Simulation summary

| compound | functional | remark | result |
|---|---|---|---|
| BiOCl on PtSeTe | HSE06 with r2SCAN's spin-orbit shift | - | theoretical lower sheet's gap 1.13 eV; theoretical upper sheet's gap 3.51 eV |
| film of cubic YbHg(100) on tetragonal WB(001) | r2SCAN+rVV10 | - | work of separation 2.91 J/m²; shortest distance across 2.48 Å; contact potential -1.39 eV |
| cubic Ag(111) on top of monoclinic GdNbO4(22-1), fit 4 | r2SCAN+rVV10 with HSE06 band edges | this method failed a lab check: a barrier's change between two metals on one substrate; 4f levels left out | electron barrier 1.40 eV; hole barrier 3.79 eV |
| film of hexagonal C(0001) on orthorhombic Sr2Si(001) | r2SCAN+rVV10 | - | shortest distance across 2.96 Å; interface dipole 1.60 eV |